DFT results

PBEsol run on N2 Rb1 in I4/mmm finished: volume = 21 Å³ per atom
LDA run on ordered AlSe0.5S0.5 in Pmn2_1, -1.6% uniaxial strain along [100] (remark: doubtful: it relaxed to a cell whose proportions differ from the given one's by over 8%) finished: volume = 23 Å³ per atom